First-principles data

Crystal  Symmetry  Case  Theory  Remark  ΔE_sub [eV]
Y6PtIn2 intermetallic  P-62m, No. 189  Al_In, 1-in-6 replacement  PET-OMAD-S (machine-learned potential)  -  0.44
ZrV2B2  I4/mmm  Ta substituting for V, 1 in 10  DFT-HSE06  -  0.79
Mo3Co3Al2  R32  Pb substituting for Al, 1 in 8  N12  doubtful: it includes the strain energy of another functional's geometry  2.25
tiemannite (HgSe)  -  Cr_Hg, 1-in-16 replacement  PET-OMat-S (machine-learned potential)  -  0.22